According to r2SCAN meta-GGA, Ca<sub>3</sub>La<sub>2</sub>Pt<sub>4</sub> (P2<sub>1</sub>/c) has a Ca-3d N(E<sub>F</sub>) per eV per Ca atom of 0.19, a La-5d N(E<sub>F</sub>) per eV per La atom of 0.55, a La-4f N(E<sub>F</sub>) per eV per La atom of 0.052 and a Pt-5d N(E<sub>F</sub>) per eV per Pt atom of 0.076. At the r2SCAN meta-GGA level, La2Pt9Zn (Cmmm) shows an Im ε<sub>inter</sub> at ħω = 0.5 eV of 82, an Im ε<sub>inter</sub> at ħω = 0.75 eV of 61, an Im ε<sub>inter</sub> at ħω = 1 eV of 42, an Im ε<sub>inter</sub> at ħω = 1.25 eV of 38, an Im ε<sub>inter</sub> at ħω = 1.5 eV of 30 and an Im ε<sub>inter</sub> at ħω = 2 eV of 24. At the r2SCAN meta-GGA level, Ba<sub>3</sub>Pd<sub>2</sub>Zn<sub>4</sub> (C2/m) shows a Bader partial charge averaged over Ba sites of 1.20 e, a Bader partial charge averaged over Pd sites of -1.09 e and a Bader partial charge averaged over Zn sites of -0.35 e. At the HSE06 hybrid DFT level, Sc<sub>2</sub>Te<sub>3</sub> (scandium(III) telluride) (C2/c) shows a computed direct band gap of 0.92 eV, a computed E<sub>g</sub>^SOC of 0.19 eV and a computed smallest direct gap including spin–orbit coupling (SOC) of 0.89 eV. At the HSE06 hybrid DFT level, C<sub>14</sub>H<sub>10</sub>CuN<sub>2</sub>O<sub>8</sub> (P-1) shows a max abs(m) in Cu atomic spheres of 0.74 Bohr magnetons. At the r2SCAN meta-GGA level, CeCuPH (P-3m1) shows a Ce-5d N(E<sub>F</sub>) per eV per Ce atom of 0.051, a Ce-4f N(E<sub>F</sub>) per eV per Ce atom of 1.03, a Cu-3d N(E<sub>F</sub>) per eV per Cu atom of 0.026, a P-3p N(E<sub>F</sub>) per eV per P atom of 0.024 and a H-1s N(E<sub>F</sub>) per eV per H atom of 0.003. According to r2SCAN meta-GGA, CaGaB<sub>3</sub>O<sub>7</sub> (Cmme) has a mean Ca Bader volume of 12.1 Å³, a mean Ga Bader volume of 7.0 Å³, a mean B Bader volume of 1.2 Å³ and a mean O Bader volume of 11.8 Å³. At the r2SCAN meta-GGA level, SrAl<sub>5</sub> (P6/mmm) shows a ħω_p (intraband, unscreened) of 6.48 eV, a lowest principal unscreened plasma frequency of 5.89 eV, a lowest volume plasmon energy E<sub>p</sub> of 13.11 eV, a −Re(ε)/Im(ε) at a wavelength of 633 nm of 0.45, a fraction of incident sunlight absorbed by an opaque specimen of 26 % and a T<sub>vis</sub> of a 10 nm film of 13 %. At the r2SCAN meta-GGA level, Pt<sub>2</sub>B (P2<sub>1</sub>/c) shows an ω<sub>p</sub> of 5.81 eV, an rms electron group velocity at E<sub>F</sub> of 8.06 ×10⁵ m/s, a ρλ of 12.5 ×10⁻¹⁶ Ω m², a minimum plasma frequency of 5.43 eV, an ω<sub>p</sub>,max of 6.11 eV and a ρλ along the most favorable axis of 11.8 ×10⁻¹⁶ Ω m². At the r2SCAN+rVV10 level, RbSb2 (C2/m) shows a Bader partial charge averaged over Rb sites of 0.76 e and a Bader partial charge averaged over Sb sites of -0.38 e. At the r2SCAN shifted to the HSE06 gap + SOC level, Sr<sub>5</sub>PbO<sub>6</sub> (C2/m) shows a refractive index in the long-wavelength limit of 2.05, an ε<sub>inf</sub> of 4.20, a refractive index n (λ = 589 nm) of 2.13, a long-wavelength Δn of 0.003, a birefringence value (Δn) at λ = 589 nm of 0.005 and a ν<sub>d</sub> of 17. According to r2SCAN meta-GGA, SrNi<sub>2</sub>Al<sub>9</sub> (I4<sub>1</sub>/amd) has a Sr-4d N(E<sub>F</sub>) per eV per Sr atom of 0.35, a Ni-3d N(E<sub>F</sub>) per eV per Ni atom of 0.33 and an Al-3p N(E<sub>F</sub>) per eV per Al atom of 0.21. According to r2SCAN+rVV10, C<sub>8</sub>H<sub>8</sub>Cl<sub>2</sub>CoN<sub>4</sub> (I4<sub>1</sub>22) has a B/G ratio of 1.82, a longitudinal sound velocity of 4.51 km s⁻¹, a shear-wave speed c<sub>s</sub> of 2.54 km s⁻¹, an average speed of sound of 2.82 km s⁻¹, a Debye temperature of 374 K and a κ<sub>ph</sub>,min of 1.1 W/m·K. At the r2SCAN+rVV10 level, CsRh5Te8 (C2/m) shows a Bader partial charge averaged over Cs sites of 0.76 e, a Bader partial charge averaged over Rh sites of -0.15 e and a Bader partial charge averaged over Te sites of 0.00 e. At the r2SCAN meta-GGA level, Cs2PdAuO4 (Amm2) shows a hole effective mass along the a axis of 0.54 m0, a hole eff. mass (b direction) of 13 m0 and a c-axis hole effective mass of 20 m0. At the r2SCAN meta-GGA level, CaAgGa (C2/m) shows a reflectivity (450 nm) of 58 %, a reflectivity (550 nm) of 62 %, a reflectivity (633 nm) of 67 % and a reflectivity (650 nm) of 66 %. According to r2SCAN meta-GGA, TlBi(CO<sub>3</sub>)<sub>2</sub> (C2/c) has a m<sub>h</sub>* along [101] of 0.58 m0, a hole effective mass at 13° from [10−1] of 2.9 m0 and a hole eff. mass (b direction) of 10 m0. At the r2SCAN meta-GGA level, Zr<sub>4</sub>PdAu (Cmmm) shows a V<sub>zz</sub>(Pd) of -7.07 ×10²¹ V/m², a η<sub>Q</sub>(Pd) of 0.09, a magnitude of C<sub>Q</sub>(Pd) of 113 MHz and a Pd NQR frequency ν<sub>NQR</sub> (highest line) of 33.8 MHz. At the r2SCAN+rVV10 level, KLi<sub>2</sub>SbI<sub>6</sub> (R-3) shows a VBM-referenced center of mass of the occupied I 5p partial DOS of -1.49 eV. According to r2SCAN meta-GGA, Nb2PtAl (P4/mmm) has a reflectivity (450 nm) of 61 %, a reflectivity (550 nm) of 60 %, a reflectivity (633 nm) of 61 % and a reflectivity (650 nm) of 62 %. According to r2SCAN+rVV10, Hg<sub>2</sub>ZnSe<sub>3</sub> (Cc) has a shear modulus G of 17.1 GPa, a Young's modulus E of 46.6 GPa, a Poisson coefficient of 0.36, a density of 7.33 g/cc, a bulk modulus of elasticity of 57.6 GPa and an elastic anisotropy index Aᵁ of 1.2. According to r2SCAN meta-GGA, BaScNpO<sub>6</sub> (P-31c) has a volume per atom of 16.7 Å³ per atom. According to r2SCAN+U+rVV10, KCuSbBr6 (C2) has a computed direct band gap of 0.53 eV and a computed E<sub>g</sub>^SOC of 0.40 eV. At the r2SCAN+U level, BaSrMn<sub>2</sub>O<sub>5</sub> (P4/mmm) shows a highest spin moment in any atom-centred sphere of 3.18 Bohr magnetons.